First-principles data

Within DD-RSH-CAM, K replacing Al (KAl) in YAl$_{3}$N$_{4}$ (Cm) (an ordered alloy, on the 2a site with 4 N neighbours at a mean 1.95 Å) (remark: this charge state isn't settled) is found to have a shortest K–N separation, defect charge -2 of 2.47 Å and an off-center distance of the K dopant, charge state -2 of 0.09 Å.

K replacing Al (KAl) in wurtzite aluminium nitride (P6$_{3}$mc) was studied in HSE06, where its shortest K–N separation, defect charge 0 equals 2.30 Å and its off-center distance of the K dopant, charge state 0 equals 0.16 Å.